First-principles data

r²SCAN+rVV10 gives Mg2Cd2Te3Se (#5) a highest AO figure of merit for longitudinal acoustic waves of 3.88 10⁻¹⁵ s³/kg, a maximum Brillouin figure of merit n⁷p²/(ρv) of 28.4 10⁻⁹ m² s/kg, a mean refractive index change per unit pressure of -0.49 10⁻³ per GPa and a stress-optical constant C_max of 37.4 per TPa.

r²SCANh predicts that LiPbP3O9 (#2) has an optical permittivity ε_opt of 2.82, a lowest Γ-point optical vibrational wavenumber of 49 cm⁻¹ and a highest zone-centre vibrational frequency including the LO shift of 1349 cm⁻¹.